With r²SCAN, we obtain for substitutional Nb on the Si site at the C-core 90° Shockley partial in cubic SiC [F-43m] (Burgers vector 1/6⟨112⟩, line along ⟨110⟩, glide plane (111), core structure: glide set, with the double-period reconstruction, one defect per 12.3 Å of line) (remark: this method missed its lab check in Si) a defect–dislocation binding energy at EF = EV + 0.52 eV, positive for attraction of 0.98 eV and a defect–dislocation binding energy at EF = EV + 1.72 eV, positive for attraction of 2.41 eV.